amorphous Al0.5Si0.5O0.39N0.91 on GaN by r2SCAN meta-GGA (remark: a learned potential made the glass) -> mass density of the insulator 2.695 g/cm3, optical dielectric constant of the insulator 3.423
a-B0.8Zn0.2O1.4 deposited on GaN by r2SCAN meta-GGA (remark: a learned potential made the glass) -> mass density of the insulator 2.233 g/cm3, optical dielectric constant of the insulator 2.214
a-SiO2 deposited on GaAs by r2SCAN meta-GGA (remark: a learned potential made the glass; this method failed its lab check) -> mass density of the insulator 2.308 g/cm3, optical dielectric constant of the insulator 2.179
a-Ta0.8Mg0.2O1.34N0.57 deposited on GaN by r2SCAN meta-GGA (remark: a learned potential made the glass) -> mass density of the insulator 7.204 g/cm3, optical dielectric constant of the insulator 4.694
a-Hf0.9La0.1O1.95 deposited on Si by r2SCAN meta-GGA (remark: a learned potential made the glass; this method failed its lab check) -> mass density of the insulator 8.592 g/cm3, optical dielectric constant of the insulator 4.111
a-Hf0.6Al0.4O1.8 deposited on AlGaAs2 by r2SCAN meta-GGA (remark: a learned potential made the glass; this method failed its lab check) -> mass density of the insulator 6.799 g/cm3, optical dielectric constant of the insulator 3.499
a-Zr0.6Mg0.4O1.37N0.15 deposited on InGaAs2 by r2SCAN meta-GGA (remark: a learned potential made the glass; this method failed its lab check) -> mass density of the insulator 4.588 g/cm3, optical dielectric constant of the insulator 4.161
a-TaYO4 deposited on SiGe3 by r2SCAN meta-GGA (remark: a learned potential made the glass; this method failed its lab check) -> mass density of the insulator 6.546 g/cm3, optical dielectric constant of the insulator 3.909
amorphous Be0.8La0.2O0.67N0.29 on 4H-SiC by r2SCAN meta-GGA (remark: a learned potential made the glass) -> mass density of the insulator 3.949 g/cm3, optical dielectric constant of the insulator 3.769
a-Si0.6Ca0.4O1.6 deposited on 1L MoS2 by r2SCAN meta-GGA (remark: a learned potential made the glass; this method failed its lab check) -> mass density of the insulator 2.568 g/cm3, optical dielectric constant of the insulator 2.460
amorphous Hf0.8Al0.2O1.9 on InP by r2SCAN meta-GGA (remark: a learned potential made the glass; this method failed its lab check) -> mass density of the insulator 7.823 g/cm3, optical dielectric constant of the insulator 3.777
a-P2O5 deposited on 1L MoS2 by r2SCAN meta-GGA (remark: a learned potential made the glass; this method failed its lab check) -> mass density of the insulator 1.923 g/cm3, optical dielectric constant of the insulator 1.993
a-B0.8Dy0.2O1.5 deposited on 4H-SiC by r2SCAN meta-GGA (remark: a learned potential made the glass) -> mass density of the insulator 3.266 g/cm3, optical dielectric constant of the insulator 2.418
a-Si0.8B0.2O1.9 deposited on InGaAs2 by r2SCAN meta-GGA (remark: a learned potential made the glass; this method failed its lab check) -> mass density of the insulator 2.177 g/cm3, optical dielectric constant of the insulator 2.142
a-B0.6Ta0.4O1.9 deposited on 1L MoSe2 by r2SCAN meta-GGA (remark: a learned potential made the glass; this method failed its lab check) -> mass density of the insulator 4.281 g/cm3, optical dielectric constant of the insulator 2.887
a-Ho0.6Ta0.4O1.9 deposited on GaN by r2SCAN meta-GGA (remark: a learned potential made the glass) -> mass density of the insulator 8.326 g/cm3, optical dielectric constant of the insulator 3.987
a-Al0.6Be0.4O1.3 deposited on GaN by r2SCAN meta-GGA (remark: a learned potential made the glass) -> mass density of the insulator 2.639 g/cm3, optical dielectric constant of the insulator 2.576
a-Y0.8Hf0.2O0.97N0.42 deposited on GaN by r2SCAN meta-GGA (remark: a learned potential made the glass) -> mass density of the insulator 5.860 g/cm3, optical dielectric constant of the insulator 4.652
a-Ta0.6Ti0.4O2.3 deposited on Si by r2SCAN meta-GGA (remark: a learned potential made the glass; this method failed its lab check) -> mass density of the insulator 5.520 g/cm3, optical dielectric constant of the insulator 4.055
a-Hf0.6Zr0.4O2 deposited on SiGe by r2SCAN meta-GGA (remark: a learned potential made the glass; this method failed its lab check) -> mass density of the insulator 7.466 g/cm3, optical dielectric constant of the insulator 4.256
a-P0.6Hf0.4O1.97N0.22 deposited on 4H-SiC by r2SCAN meta-GGA (remark: a learned potential made the glass) -> mass density of the insulator 3.982 g/cm3, optical dielectric constant of the insulator 2.602
a-Mg0.9P0.1O1.15 deposited on Si by r2SCAN meta-GGA (remark: a learned potential made the glass; this method failed its lab check) -> mass density of the insulator 2.793 g/cm3, optical dielectric constant of the insulator 2.703
a-Ta0.7La0.3O2.2 deposited on 4H-SiC by r2SCAN meta-GGA (remark: a learned potential made the glass) -> mass density of the insulator 7.265 g/cm3, optical dielectric constant of the insulator 4.108
a-Ta0.6Pr0.4O2.1 deposited on 4H-SiC by r2SCAN meta-GGA (remark: a learned potential made the glass) -> mass density of the insulator 6.969 g/cm3, optical dielectric constant of the insulator 3.899